Simulation summary

We ran DFT-r2SCAN on Ni at the grain boundary of a Σ7 (321)[-111] symmetric tilt bicrystal of fcc Rh (substituting for Rh, 1.23 solute atoms per nm²) (remark: the functionals differ on the solute's moment) and found that its magnetic moment of the Ni solute is 0.62 μB.